When an O atom (bonded to 3 In and 1 Zn; to 3 In without the defect; 2.59 Å from the defect) at an O vacancy holding one H (charge -1; as H on metal; the missing O was bonded to 2 In and 1 Ga; nearest metals Ga at 1.8 Å, In at 2.2 Å, Zn at 2.7 Å, Ga at 3.0 Å and In at 3.2 Å) in amorphous InGaZnO4 of low density (4.75 g/cm³) is calculated with r²SCAN (remark: not checked against measurements; a learned potential made the glass; it may ionize in a larger cell; metals trap two of the electrons, and in HSE06 such forms are almost never as stable as charge +1; without the cell's charged background, about 0.2 eV higher per unit of positive charge; with the core hole its sign may differ), the initial-state O 1s core-level binding energy shift relative to the O average in the defect-free film is 0.03 eV and the O 1s binding energy shift in the initial-state approximation, relative to the same atom without the defect is 0.23 eV.